Pb substituting for Cu at the Σ5 (310)[001] symmetric tilt grain boundary in fcc Cu, one Pb atom per 0.20 nm² of boundary, pulled along its normal at 0 K with the lateral lattice held, 40-site bicrystal 3.6 Å across at its narrowest with boundaries 12 Å apart, strain counted from the clean bicrystal's length by r2SCAN (remark: not fully relaxed) -> r$_{void}$ (largest void, to the closest nucleus) at 24% applied strain 2.9 Å, max. lateral slip, neighbouring atoms, 24% strain 2.9 Å